Computed values

monoclinic HfO2 [P21/c], Ti on Hf's site next to interstitial O, charge -1, spin 1/2, about C1 symmetry, nucleus: Hf with 7 O at 2.05 to 2.25 Å, 3.16 Å from the atom with the most spin by hybrid DFT (HSE06) (remark: this charge is never the stable one; the isotropic part lacks core polarization) → isotropic hyperfine coupling constant of ¹⁷⁷Hf -10.7 MHz, ¹⁷⁷Hf anisotropic hyperfine parameter b (A∥ = a + 2b) -0.40 MHz
monoclinic ZrO2, Au incorporated on the Zr sublattice (Au_Zr), charge -2, spin 1/2, about C1 symmetry, nucleus: O with 4 Zr at 2.11 to 2.28 Å, 4.49 Å from the atom with the most spin by hybrid DFT (HSE06) → ¹⁷O Fermi contact term -4.43 MHz, anisotropic ¹⁷O hyperfine coupling constant b (A∥ = a + 2b) -1.53 MHz, ¹⁷O nuclear quadrupole coupling e²Qq/h -0.72 MHz, asymmetry of the EFG tensor 0.20, net unpaired spin inside the atomic Voronoi polyhedron 0.009 electrons, integrated s spin density inside the atomic PAW sphere 0.001 electrons
Al(CH3CH(CH2)CH3)I2 adsorbed on Al/Cu-terminated θ-CuAl2(101) by rev-vdW-DF2 (remark: this method missed its lab check on binding energies; some starts fell apart, so it may be short-lived) → adsorption free energy in the harmonic approximation at 200 °C and 10 Pa -0.53 eV, adsorption free energy in the harmonic approximation at 300 °C and 10 Pa -0.25 eV, adsorption free energy in the harmonic approximation at 400 °C and 10 Pa 0.03 eV
Ti2CN [I4_1/amd], Pt incorporated on the Ti sublattice (Pt_Ti), alloy with ordered site occupancies by DFT (r2SCAN) (remark: not checked against measurements) → solution energy of Pt relative to bulk Pt and bulk Ti 6.68 eV
amorphous GeSe2, reaction Ge-Se + HBr → Ge-Br + H-Se of one molecule with one Ge-Se bond, at one 2.5 Å bond picked for a low transition state, with the attacked Ge bonded to 3 Se, and the leaving Se to 2 Ge at an angle of 93° to the bond by r²SCAN+rVV10 (remark: this method missed its lab check on reaction energies; a learned potential made the glass) → reaction energy relative to the gas-phase molecule and the pristine glass (negative = exothermic) -0.18 eV
glassy ZrF4, reaction Zr* + 4 F* + 3 Zn(C2H5)2(g) → Zr vacancy + ZrF(C2H5)3(g) + 3 ZnF(C2H5)(g) at a top Zr atom (originally bonded to 6 F), 1.39 nm² surface cell by rev-vdW-DF2//r²SCAN+rVV10 (remark: r2SCAN+rVV10 missed its lab check on which materials etch; one site of one small amorphous model) → ΔE_rxn per atom removed (overall reaction) 6.05 eV
a-GaZnO (Ga:Zn = 1:5), O atom (bonded to 2 Ga and 1 Zn; 3.20 Å from the defect) at an O vacancy holding two H (charge +2; as one H on metal and a hydroxyl; the missing O was bonded to 4 Zn; nearest metals Zn at 1.9 Å, Zn at 2.0 Å, Zn at 2.4 Å, Zn at 2.7 Å and Zn at 3.5 Å) by HSE06 on r²SCAN geometries (remark: such values missed their lab check; a learned potential made the glass) → nuclear quadrupole coupling constant C_Q of ¹⁷O 4.61 MHz
zinc-blende GaAs [F-43m], C on As's site next to S on As's site, charge 0, Cs symmetry by HSE06 at r²SCAN's lattice → C–Ga separation averaged over 4 neighbours of the defect's carbon atom (64-site supercell, single-k-point sampling) 2.049 Å, S–Ga separation averaged over 3 neighbours of the defect's sulfur atom (64-site supercell, single-k-point sampling) 2.461 Å
F/NH-terminated β-Si3N4(0001) (6.0 F/nm², 6.0 NH/nm²), top Si atom (originally bonded to 3 N and 1 F) carrying 1 Br (the surface has 1 F fewer), 1.50 nm² surface cell by r²SCAN+rVV10 → Bader atomic charge of Si 3.13 e, outward shift of the Si atom 0.03 Å, shortest bond distance from the Si atom to the surface 1.69 Å, remaining surface coordination of the Si atom, ligands excluded 3
third intermediate in the aqueous cleavage of the Si-Si bond of SiF3-SiH3 (a cluster model of silicon) by NH2O⁻, 3 further explicit waters, etchant at 1 mol/L, associative path; at this point: adduct by B3LYP-D4/C-PCM → length of the Si–Si bond to the leaving group 2.347 Å, Si–O distance to the incoming group 1.658 Å, entering group–reaction centre–leaving group bond angle 124 degrees
InGaZnO4 [P2/m], Mg on Zn's site next to N on O's site, with its cations ordered, on the O site with 2 Ga + 2 Zn neighbours at a mean 2.03 Å, net spin 1 μB at charge 0 and 0 μB at charge -1 by r²SCAN + one-dimensional multiphonon theory with HSE06 coupling (remark: the pair isn't bound at some charges; from an extrapolated curve; other routes probably dominate; near or past the s-wave limit, so it only shows fast capture; depends on where the coupling is taken; such values missed their lab check badly, and real capture can be far faster) → direct multiphonon-emission cross section for valence-band hole capture at room temperature, q = -1 5.1e-13 cm²
wurtzite ZnO [P6_3mc], Cr incorporated on the Zn sublattice (Cr_Zn), charge state +1, 3 unpaired electrons, free-carrier scattering neglected, defect concentration 1 × 10²⁰ cm⁻³, directionally averaged by PBEsol (partly with r²SCAN force constants) + T-matrix and Boltzmann transport (remark: the same calculation in r2SCAN missed its lab check on dopants that give free carriers; the defect's scattering is probably a little low; leaves out scattering by the defect's spin or reorientation; the force constants are rough; sensitive to a small gap between the defect's levels) → lattice thermal conductivity (T = 300 K, boundary mean free path Λb = 20 nm) 8.40 W/(m·K), lattice thermal conductivity (T = 300 K, boundary mean free path Λb = 100 nm) 14.4 W/(m·K), lattice thermal conductivity (T = 300 K, boundary mean free path Λb = 1000 nm) 21.3 W/(m·K)
aqueous-phase Si–Cl bond breaking induced by the OH⁻ ion in Si(SiH3)3–Cl (model cluster for halogen-etched silicon), extra explicit H2O: 3, etchant: 1 mol/L, pathway: direct, no adduct by DLPNO-CCSD(T)/CBS//B3LYP-D4 plus ωB97M-V/SMD solvation (remark: this method missed its lab check; the change with temperature is unreliable) → common logarithm of the transition-state theory (TST) rate per bond per second in 1 molar etchant at 80 °C 4.8
HfN [Fm-3m], V_N–C complex, C with 6 Hf neighbors, incl. vacancy formation, μ_C from diamond, μ_N from pure N by r²SCAN+rVV10 on rescaled r²SCAN geometries (remark: not checked against measurements) → dissolution energy neglecting zero-point vibrations 1.19 eV
an O vacancy with 2 N in place of 2 O beside it near the interface of Al2SiO5 on GaN(0001), 0.8 Å into the amorphous Al2SiO5 from interface 1, the Ga face, (0001), of GaN against Al2SiO5 by TASK (remark: one site in one model; a metastable level in HSE06; includes a wider rearrangement of the stack; its depth differs with its charge; the same calculation in HSE06 missed its lab check) → Et − Ev (+1/0), GaN 0.02 eV
diffusion of subsurface F toward the Pd(111) surface, 1.7 F atoms/nm² coverage, out of the favoured site 2.15 to 4.3 Å below the surface into the favoured surface site by BEEF-vdW + harmonic transition-state theory on rescaled rev-vdW-DF2 geometries and vibrations (remark: not checked against measurements; a host atom moved far off its site; the saddle leads to a state with a displaced host atom) → log₁₀ k (T = 200 °C, k in s⁻¹) 6.8, log₁₀ k (T = 300 °C, k in s⁻¹) 7.7, log₁₀ k (T = 400 °C, k in s⁻¹) 8.4
clean Ru(0001), band of the W-C stretch of C bonded to O, two Ru and W (mixed with the W-C stretch of C bonded to O and W; one mode per cell) at the reacting site after the step W(CO)5* → W(CO)4* + CO* (earlier: W(CO)6 dissociates at its bond to CO), cell area 1.0 nm² by DFT (PBEsol) (remark: the product may have lower forms) → d_avg of the bonds involved in the stretching mode 2.045 Å
a-InZnO (In:Zn = 5:1), Zn atom (bonded to 4 O; 3.35 Å from the defect) at an O vacancy (charge 0; the missing O was bonded to 3 In and 1 Zn; nearest metals In at 2.0 Å, In at 2.2 Å, In at 2.5 Å, Zn at 3.3 Å and In at 3.5 Å) by DFT (r2SCAN) (remark: not checked against measurements; a learned potential made the glass; it may ionize in a larger cell; with the core hole its sign may differ) → Zn 1s binding energy shift without final-state effects, relative to the Zn average in the defect-free film 0.24 eV, change in the atom's initial-state Zn 1s binding energy on introducing the defect 0.19 eV
prereaction complex for the ligand exchange Ta(C2H5)(CH3)3Cl(g) + Zn(C2H5)2(g) → Ta(C2H5)2(CH3)3(g) + Zn(C2H5)Cl(g), 2S+1 = 1 by ωB97M-V//ωB97X-D3(BJ) (remark: not checked against measurements) → H(298 K) − ΣH(free reactants, 298 K) -22.8 kJ mol⁻¹
a-InZnO (In:Zn = 1:1), H atom (of a hydroxyl; nearest O at 0.984 and 1.83 Å; its O has Zn at 2.03 Å (which has 5 O), In at 2.27 Å (6 O), In at 2.36 Å (5 O)) at interstitial H (charge +1; as a hydroxyl; nearest metals Zn at 2.5 Å, Zn at 2.6 Å, Zn at 2.6 Å, In at 2.6 Å and In at 2.8 Å) by HSE06 on r²SCAN geometries (remark: such values missed their lab check, which had only other elements; a learned potential made the glass) → ²H quadrupole coupling constant C_Q 0.236 MHz, asymmetry ηQ of the quadrupole coupling tensor 0.03
hexagonal GaN, complex formed by Ca incorporated on the Ga sublattice and Cd incorporated on the Ga sublattice (Ca_Ga–Cd_Ga), overall spin moment 0 μB when the defect charge is 0, 1 μB when it is -1 by hybrid DFT (HSE06) (remark: the spin is unsure; may be a broken-symmetry spin state; the carrier's state changes on the way, so the curve is extrapolated; from an extrapolated curve; such barriers missed their lab check, and real ones can be far lower) → classical e⁻ capture barrier (CCD curve crossing, q_initial = 0) 1.84 eV, nonradiative electron capture barrier in the Marcus approximation, charge state 0 before capture 2.28 eV
a-GaZnO (Ga:Zn = 1:2), O atom (neighbours Ga at 1.93 Å (which has 4 O), Zn at 1.95 Å (4 O), Zn at 2.00 Å (4 O), Zn at 2.11 Å (5 O); 1.43 Å from the defect) at an O vacancy (charge +2; the missing O was bonded to 1 Ga and 3 Zn; nearest metals Ga at 1.8 Å, Zn at 2.2 Å, Zn at 2.3 Å, Zn at 2.3 Å and Zn at 3.1 Å) by r²SCAN with a full core hole (remark: such values missed their lab check; a learned potential made the glass) → oxygen K-edge absorption threshold shift ΔE relative to the same atom in the absence of the defect 0.26 eV, O K-edge XAS centroid shift vs. the same atom in the defect-free structure -0.27 eV
α-GeSe, Cd incorporated on the Ge sublattice (Cd_Ge) by DD-RSH-CAM → highest stable charge q 0.00 e
α-Al2O3, W interstitial (W_i), overall spin moment 1 μB when the defect charge is +1, 0 μB when it is 0 by HISS → total mass-weighted distortion ΔQ (+1/0) 1.01 amu^½ Å, max. atomic displacement, +1/0 0.07 Å
elementary step RhCl(CO)* → RhCl* + CO* on Rh(211) in the presence of 5.6 preadsorbed CO per nm², surface cell area 1.07 nm² by rev-vdW-DF2 (remark: this method missed its lab check on clean surfaces' barriers; an adsorbed state may be short-lived; the saddle has no imaginary mode on a rigid slab; the saddle is mainly another motion than the bond's breaking) → forward activation barrier from the adsorbed reactant 0.15 eV
gas-phase DI of M = Zr(iPr)Cl3, e⁻ + M → ZrCl3 + iPr⁺ + 2 e⁻ by CCSD(T)//ωB97X-D3(BJ) (remark: not checked against measurements) → thermochemical threshold at 0 K 10.16 eV
a shorted capacitor of polar (Pca21) Hf0.5Zr0.5O2 (001) between O-ended IrO2(100) electrodes, 8 cation planes thick, ordered alloy, rutile IrO2 strained to fit the film, abrupt single-domain model, polarization counted from cubic fluorite, with 1/2 N added for each outermost cation at its top interface by TASK on r²SCAN+rVV10 geometries (remark: not checked against measurements; an electrode reconstructed; such voltages were far off in lab checks, mostly with the wrong sign) → built-in potential at zero displacement field (top minus bottom electron barrier) 0.42 V
gas-phase ligand exchange Mo(CH2CHCH2)Cp(CO)2 + Al(C2H5)3 → Mo(C2H5)Cp(CO)2 + Al(CH2CHCH2)(C2H5)2 by transition-state theory with Eckart tunneling on ωB97M-V//ωB97X-D3(BJ) (remark: not checked against measurements) → log10 rate constant (cm3 molecule-1 s-1, 100 °C, high-P limit) -31.0, log10 rate constant (cm3 molecule-1 s-1, 200 °C, high-P limit) -27.8, log10 rate constant (cm3 molecule-1 s-1, 300 °C, high-P limit) -25.7, log10 rate constant (cm3 molecule-1 s-1, 400 °C, high-P limit) -24.2
clean Cu(111), surface Cu atom (bonded to 9 Cu, and to Ni of the adsorbate; level with the adsorbate-free surface's top heavy atom; one of 3 alike) beside the adsorbed product of the step Ni(CO)4 → Ni(CO)3* + CO*, surface coverage 1.14 nm⁻² by r²SCAN on r²SCAN+rVV10 geometries (remark: the product may have lower forms) → atoms-in-molecules (AIM) charge on Cu in the ground state 0.01 e, Cu Bader charge (core-hole state, incl. hole charge) 0.51 e
Al(CH3)2F on aluminum-terminated D0₂₃-structured ZrAl3(110) by rev-vdW-DF2 (remark: this method missed its lab check on binding energies; some starts fell apart, so it may be short-lived) → adsorption free energy in the harmonic approximation at 200 °C and 10 Pa -0.13 eV, adsorption free energy in the harmonic approximation at 300 °C and 10 Pa 0.15 eV, adsorption free energy in the harmonic approximation at 400 °C and 10 Pa 0.43 eV
clean Al(111), surface Al atom (bonded to 9 Al, and to Al of the adsorbate; level with the adsorbate-free surface's top heavy atom; one of 2 alike) beside the adsorbed product of the step AlMe2(OiPr) → AlMe(OiPr)* + Me*, surface coverage 0.91 nm⁻² by r²SCAN+rVV10 (remark: the product may have lower forms) → shortest Al–Al bond 2.76 Å, max. Al-Al bond distance 2.97 Å, Al–Al bond length to the adsorbate 2.64 Å
amorphous In-Ga-Zn oxide (In:Ga:Zn = 5:1:6), O atom (bonded to 1 In, 1 Ga and 2 Zn; 3.54 Å from the defect) at interstitial H (charge +1; as a hydroxyl; nearest metals Zn at 2.4 Å, Ga at 2.6 Å, Zn at 2.6 Å, Zn at 2.7 Å and In at 2.8 Å) by HSE06 on r²SCAN geometries (remark: such values missed their lab check; a learned potential made the glass) → nuclear quadrupole coupling constant C_Q of ¹⁷O 3.08 MHz